Computed values

Sn_6 cluster on monolayer WS2, lowest-energy structure found, unreacted with the surface
functional: rev-vdW-DF2
remark: the same calculation in r2SCAN+rVV10 missed its lab check
binding energy per atom against isolated adatoms (positive if bound): 1.73 eV
energy to detach one atom as an isolated adatom: 2.41 eV
energy to split into adsorbed clusters of 4 and 2 atoms: 2.73 eV
energy to split into adsorbed clusters of 3 and 3 atoms: 3.23 eV

In_2 supported on non-terminated Ge(100) with a p(2×2) buckled-dimer structure, lowest-energy structure found, unreacted with the surface
functional: DFT-PBEsol
remark: the same calculation in r2SCAN+rVV10 missed its lab check; may include a change of the surface itself
binding energy per atom against isolated adatoms (positive if bound): 0.24 eV
energy to detach one atom as an isolated adatom: 0.48 eV
binding energy per atom against free atoms (positive if bound): 2.82 eV

Mn_3 cluster on monolayer MoSe2, lowest-energy structure found, unreacted with the surface
functional: r2SCAN+rVV10
remark: this method missed its lab check; rests on an intact structure that is metastable against reacting with the surface
binding energy per atom against isolated adatoms (positive if bound): 0.59 eV
energy to detach one atom as an isolated adatom: 1.15 eV
binding energy per atom against free atoms (positive if bound): 1.47 eV

a 5-atom Mn cluster on bare RuAl(110), lowest form found, unreacted with the surface
functional: RPBE
remark: the same calculation in r2SCAN+rVV10 missed its lab check
binding energy per atom against isolated adatoms (positive if bound): 0.13 eV
binding energy per atom against free atoms (positive if bound): 3.09 eV
energy to split into adsorbed clusters of 3 and 2 atoms: 0.24 eV

In_4 supported on the 0.5 ML (2×1) phase of O chemisorbed in the threefold hollows of W(110), lowest-energy structure found, unreacted with the surface
functional: r2SCAN+rVV10
remark: this method missed its lab check
binding energy per atom against isolated adatoms (positive if bound): 0.06 eV
energy to detach one atom as an isolated adatom: -0.03 eV
binding energy per atom against free atoms (positive if bound): 2.81 eV
energy to split into adsorbed clusters of 2 and 2 atoms: -0.04 eV

6-atom Mg nanocluster on β-Si3N4(10-10) whose surface holds 4.5 NH2 and 4.5 NH per nm², lowest-energy structure found, unreacted with the surface
functional: rev-vdW-DF2
remark: the same calculation in r2SCAN+rVV10 missed its lab check
binding energy per atom against isolated adatoms (positive if bound): 0.37 eV
energy to detach one atom as an isolated adatom: 0.40 eV
energy per atom relative to the bulk metal: 0.73 eV
binding energy per atom against free atoms (positive if bound): 0.64 eV
energy to split into adsorbed clusters of 4 and 2 atoms: 0.59 eV
energy to split into adsorbed clusters of 3 and 3 atoms: 0.67 eV

Re_2 on clean tetragonal W2N(001) (β-Mo2N structure), best structure found, including reacted configurations
functional: DFT-PBEsol
remark: the same calculation in r2SCAN+rVV10 missed its lab check; it reacts with the surface, and a lower structure may well be missing; the surface is metastable, as it has a lower form
binding energy per atom against isolated adatoms (positive if bound): 0.12 eV
energy per atom relative to the bulk metal: 0.86 eV
binding energy per atom against free atoms (positive if bound): 7.93 eV

Mg_5 supported on Si(100)(2×1)-H, two H per dimer (one on each dimer atom), lowest-energy structure found, unreacted with the surface
functional: rev-vdW-DF2
remark: the same calculation in r2SCAN+rVV10 missed its lab check; the intact adatom is only metastable; a larger cell may hold a lower, longer shape; rests on an intact structure that is metastable against reacting with the surface
binding energy per atom against isolated adatoms (positive if bound): 0.17 eV
energy to detach one atom as an isolated adatom: 0.23 eV

Rh_2 supported on the 0.5 ML (2×1) phase of O chemisorbed in the threefold hollows of Mo(110), best structure found, including reacted configurations
functional: DFT-PBEsol
remark: the same calculation in r2SCAN+rVV10 missed its lab check; may include a change of the surface itself; it reacts with the surface, and a lower structure may well be missing
binding energy per atom against isolated adatoms (positive if bound): 0.01 eV
energy per atom relative to the bulk metal: 0.78 eV

Ru_5/NH-TiN(111) (full NH layer on the next N sites), lowest-energy structure found, unreacted with the surface
functional: DFT-PBEsol
remark: the same calculation in r2SCAN+rVV10 missed its lab check; the intact adatom is only metastable; a much lower form may have been missed; rests on an intact structure that is metastable against reacting with the surface; an idealized termination
binding energy per atom against isolated adatoms (positive if bound): 0.36 eV
energy to detach one atom as an isolated adatom: 0.63 eV

Nb_5/α-cristobalite SiO2(101) with 4.9 single Si–OH groups per nm², lowest-energy structure found, unreacted with the surface
functional: rev-vdW-DF2
remark: the same calculation in r2SCAN+rVV10 missed its lab check; may include a change of the surface itself; rests on an intact structure that is metastable against reacting with the surface
binding energy per atom against isolated adatoms (positive if bound): 3.57 eV
energy to detach one atom as an isolated adatom: 5.12 eV
energy per atom relative to the bulk metal: 2.73 eV
energy to split into adsorbed clusters of 3 and 2 atoms: 4.91 eV